Simulation summary

compound & space group & functional & formation energy per atom [eV atom⁻¹] \\
\hline
MnP-type PdSn & - & r2SCAN & -0.5 \\
orthorhombic Mn3Sb2O4I4 & Cmce & r²SCAN+U+rVV10 & -1.3 \\
trigonal SmTbCF2 & P3m1 & r2SCAN & -2.7 \\
Na2NpPuS4 & P2/m & r2SCAN & -1.9 \\
orthorhombic Ba2AuGaTe5 & Cmc2_1 & r²SCAN+rVV10 & -1.0 \\
orthorhombic Pd2RuSe2 & Ibam & r2SCAN & -0.3 \\
monoclinic Ag4Al5 & Cm & r2SCAN & 0.0 \\
orthorhombic Na2MnBr2Cl2 & Cmmm & r²SCAN+U+rVV10 & -1.7 \\
orthorhombic SrPd5Sn2 & Immm & r2SCAN & -0.6 \\
orthorhombic Hf2ZrCu4Si4 & Immm & r2SCAN & -0.6 \\
rhombohedral CuAu4Zn2Ge & R-3m & r2SCAN & 0.0 \\
triclinic C18H26CuN4O4S2 & P-1 & r²SCAN+rVV10 & -0.2 \\
Ba11Ir4O24 & I41/a & r2SCAN & -2.2 \\
cubic FeC4PH12Br4 & F-43m & r²SCAN+rVV10 & -0.4 \\
trigonal ZnIrAsO6 & P-31c & r2SCAN & -1.2 \\
orthorhombic potassium tetrachloridoferrate(III) & Pnna & r²SCAN+U+rVV10 & -1.5 \\